Calculations on a neutral Sn-on-Si antisite in SnSiGe2 (P-4m2) (32-atom cell) with LDA yield an average nearest-neighbor outward relaxation at the defect site of 0.174 Å and a maximum host-atom displacement Δr_max of 0.174 Å.
With PBEsol, we obtain for a neutral In-on-As antisite (site 1 of 2) in In2AsSb (R3m) (32-atom cell) an average nearest-neighbor outward relaxation at the defect site of 0.100 Å and a maximum host-atom displacement Δr_max of 0.106 Å.